Crystal, Symmetry, Functional, Result
NbMnAl, "Imma, orthorhombic", DFT-r2SCAN, Nb 4d partial density of states at the Fermi level per eV per Nb atom 0.39; Mn 3d partial density of states at the Fermi level per eV per Mn atom 0.38; Al 3p partial density of states at the Fermi level per eV per Al atom 0.11
MgPdGa2, Cmcm, DFT-r2SCAN, Pd 4d partial density of states at the Fermi level per eV per Pd atom 0.15; Ga 4s partial density of states at the Fermi level per eV per Ga atom 0.060; Ga 4p partial density of states at the Fermi level per eV per Ga atom 0.35
Y3Ni4P4, "Immm, orthorhombic", DFT-r2SCAN, Y 4d partial density of states at the Fermi level per eV per Y atom 0.49; Ni 3d partial density of states at the Fermi level per eV per Ni atom 0.45; P 3p partial density of states at the Fermi level per eV per P atom 0.16
TaIrGa, P-6m2, DFT-r2SCAN, Ta 5d partial density of states at the Fermi level per eV per Ta atom 0.55; Ir 5d partial density of states at the Fermi level per eV per Ir atom 0.27; Ga 4s partial density of states at the Fermi level per eV per Ga atom 0.015; Ga 4p partial density of states at the Fermi level per eV per Ga atom 0.16
MgPt2Zn6, "C2/m, monoclinic", DFT-r2SCAN, Pt 5d partial density of states at the Fermi level per eV per Pt atom 0.13; Zn 3d partial density of states at the Fermi level per eV per Zn atom 0.005
NbCo4Ru, "F-43m, cubic", DFT-r2SCAN, Nb 4d partial density of states at the Fermi level per eV per Nb atom 0.82; Co 3d partial density of states at the Fermi level per eV per Co atom 0.58; Ru 4d partial density of states at the Fermi level per eV per Ru atom 0.71
Sn3SbSe6, "P21/m, monoclinic", r2SCAN+rVV10, Sn 5s partial density of states at the Fermi level per eV per Sn atom 0.22; Sn 5p partial density of states at the Fermi level per eV per Sn atom 0.072; Sb 5s partial density of states at the Fermi level per eV per Sb atom 0.072; Sb 5p partial density of states at the Fermi level per eV per Sb atom 0.091; Se 4p partial density of states at the Fermi level per eV per Se atom 0.25
SrCaGa2Si2, "P63/mmc, hexagonal", DFT-r2SCAN, Sr 4d partial density of states at the Fermi level per eV per Sr atom 0.71; Ca 3d partial density of states at the Fermi level per eV per Ca atom 0.49; Ga 4s partial density of states at the Fermi level per eV per Ga atom 0.037; Ga 4p partial density of states at the Fermi level per eV per Ga atom 0.31; Si 3p partial density of states at the Fermi level per eV per Si atom 0.19
Co3SnN, "Fd-3m, cubic", DFT-r2SCAN, Co 3d partial density of states at the Fermi level per eV per Co atom 0.53; Sn 5s partial density of states at the Fermi level per eV per Sn atom 0.017; Sn 5p partial density of states at the Fermi level per eV per Sn atom 0.12; N 2p partial density of states at the Fermi level per eV per N atom 0.090
MgNiGe, "Pnma, orthorhombic", DFT-r2SCAN, Ni 3d partial density of states at the Fermi level per eV per Ni atom 0.52; Ge 4s partial density of states at the Fermi level per eV per Ge atom 0.042; Ge 4p partial density of states at the Fermi level per eV per Ge atom 0.45
AuSb3, "R-3m, rhombohedral", r2SCAN+rVV10, Au 5d partial density of states at the Fermi level per eV per Au atom 0.11; Sb 5s partial density of states at the Fermi level per eV per Sb atom 0.050; Sb 5p partial density of states at the Fermi level per eV per Sb atom 0.47
SrMg3Pt2, C2/m, DFT-r2SCAN, Sr 4d partial density of states at the Fermi level per eV per Sr atom 0.47; Pt 5d partial density of states at the Fermi level per eV per Pt atom 0.13
BaPdGa, P213, DFT-r2SCAN, Ba 5d partial density of states at the Fermi level per eV per Ba atom 0.62; Pd 4d partial density of states at the Fermi level per eV per Pd atom 0.20; Ga 4s partial density of states at the Fermi level per eV per Ga atom 0.060; Ga 4p partial density of states at the Fermi level per eV per Ga atom 0.85
Y6Bi3Sb2Se, C2/m, r2SCAN+rVV10, Y 4d partial density of states at the Fermi level per eV per Y atom 0.31; Bi 6s partial density of states at the Fermi level per eV per Bi atom 0.001; Bi 6p partial density of states at the Fermi level per eV per Bi atom 0.070; Sb 5s partial density of states at the Fermi level per eV per Sb atom 0.002; Sb 5p partial density of states at the Fermi level per eV per Sb atom 0.061; Se 4p partial density of states at the Fermi level per eV per Se atom 0.035
Y3PdAl3, "C2/m, monoclinic", DFT-r2SCAN, Y 4d partial density of states at the Fermi level per eV per Y atom 0.90; Pd 4d partial density of states at the Fermi level per eV per Pd atom 0.23; Al 3p partial density of states at the Fermi level per eV per Al atom 0.46
ZrWAl, R-3m, DFT-r2SCAN, Zr 4d partial density of states at the Fermi level per eV per Zr atom 0.66; W 5d partial density of states at the Fermi level per eV per W atom 0.50; Al 3p partial density of states at the Fermi level per eV per Al atom 0.17
Rh5Pt12Ag, C2/m, DFT-r2SCAN, Rh 4d partial density of states at the Fermi level per eV per Rh atom 1.61; Pt 5d partial density of states at the Fermi level per eV per Pt atom 1.02; Ag 4d partial density of states at the Fermi level per eV per Ag atom 0.21
CaLa4Al2, "R-3m, rhombohedral", DFT-r2SCAN, Ca 3d partial density of states at the Fermi level per eV per Ca atom 0.21; La 5d partial density of states at the Fermi level per eV per La atom 0.98; La 4f partial density of states at the Fermi level per eV per La atom 0.077; Al 3p partial density of states at the Fermi level per eV per Al atom 0.17
ScCoSi2, "Pnma, orthorhombic", DFT-r2SCAN, Sc 3d partial density of states at the Fermi level per eV per Sc atom 0.28; Co 3d partial density of states at the Fermi level per eV per Co atom 0.24; Si 3p partial density of states at the Fermi level per eV per Si atom 0.089
HfCoSn, "P-62m, hexagonal", DFT-r2SCAN, Hf 5d partial density of states at the Fermi level per eV per Hf atom 0.27; Co 3d partial density of states at the Fermi level per eV per Co atom 0.17; Sn 5s partial density of states at the Fermi level per eV per Sn atom 0.006; Sn 5p partial density of states at the Fermi level per eV per Sn atom 0.13
Ta7(P2O7)8, "P-1, triclinic", DFT-r2SCAN, Ta 5d partial density of states at the Fermi level per eV per Ta atom 0.76; P 3p partial density of states at the Fermi level per eV per P atom 0.022; O 2p partial density of states at the Fermi level per eV per O atom 0.021
Y4P2SeS, "P2/m, monoclinic", DFT-r2SCAN, Y 4d partial density of states at the Fermi level per eV per Y atom 0.55; P 3p partial density of states at the Fermi level per eV per P atom 0.071; Se 4p partial density of states at the Fermi level per eV per Se atom 0.080; S 3p partial density of states at the Fermi level per eV per S atom 0.071
InSn2Sb, "I-42d, tetragonal", r2SCAN+rVV10, In 5s partial density of states at the Fermi level per eV per In atom 0.001; In 5p partial density of states at the Fermi level per eV per In atom 0.013; Sn 5s partial density of states at the Fermi level per eV per Sn atom 0.002; Sn 5p partial density of states at the Fermi level per eV per Sn atom 0.013; Sb 5s partial density of states at the Fermi level per eV per Sb atom 0.002; Sb 5p partial density of states at the Fermi level per eV per Sb atom 0.012
BaRhPtGe2, "I-4m2, tetragonal", DFT-r2SCAN, Ba 5d partial density of states at the Fermi level per eV per Ba atom 0.51; Rh 4d partial density of states at the Fermi level per eV per Rh atom 0.43; Pt 5d partial density of states at the Fermi level per eV per Pt atom 0.23; Ge 4s partial density of states at the Fermi level per eV per Ge atom 0.034; Ge 4p partial density of states at the Fermi level per eV per Ge atom 0.35